Calculations on the (C_O–La_Al) defect complex in corundum (Al₂O₃) (charge +1, spin 1/2, about C1 symmetry, nucleus: Al with 5 O at 1.83 to 1.98 Å and 1 C at 2.26 Å, 2.26 Å from the atom with the most spin) with PBEsol on HSE06 geometries (remark: this charge is never the stable one; the isotropic part lacks core polarization) yield a ²⁷Al Fermi contact coupling A_iso of 76.5 MHz and an axial part b of the aluminum-27 hyperfine interaction (A∥ = A_iso + 2b) of 7.81 MHz.

With r2SCAN+rVV10, we obtain for the etch step (*Ge)SiI3 → *GeI + SiI2(g) (SiI2 leaving) on Ge(111), with one H on each top Ge atom (1.25 nm² cell) (remark: its k-points omit Γ, so the gap may be too wide) an E_HOMO (slab, before reaction, vs. vacuum) of -4.91 eV, a pre-reaction lowest unoccupied energy level of the slab with respect to vacuum of -3.42 eV, a vacuum-aligned highest occupied level of the product slab, free of gaseous products of -4.95 eV and a lowest unoccupied energy level of the slab relative to vacuum after the reaction step and removal of any gaseous product of -3.46 eV.

With RPBE//rev-vdW-DF2, we obtain for HCOO on (CH₃)₃CN/Mo(110) at a precoverage of 1.7 (CH₃)₃CN/nm² (1.75 nm² cell) (remark: the same calculation in rev-vdW-DF2 missed its lab check on clean surfaces; the clean surface's cell may differ in width) an adsorption energy penalty vs. the clean surface (positive = weaker binding) of -0.10 eV.

With PBEsol, we obtain for the band of the Si-O stretch of O bonded to Hf and Si (mixed with the Hf-O stretch of O bonded to Hf and Si; one mode per cell) at the reacting site before the step O-Hf(C5H5)2Cl* + H2O → O-Hf(C5H5)2(OH)* + HCl (earlier: HfCp2Cl2 binds at O-H and loses Cl as HCl) on (101) surface of α-cristobalite SiO₂ with 4.9 Q³ silanols/nm² (1.6 nm² cell) (remark: not checked against measurements) an out-of-plane IR intensity per cell of 450 km/mol.